Calculated properties

AgBi2Te4 (C2/m) by r2SCAN+rVV10 -> calculated energy gap 0.00 eV
monoclinic AlGdO2 (P21/c) by r²SCAN (remark: the magnetic order is undecided) -> maximum local magnetic moment 7.24 Bohr magnetons, Js 0.00 T, magnitude of the spin polarization at the Fermi level 0.00 %, min(E_non-FM) − EFM -11 meV per magnetic atom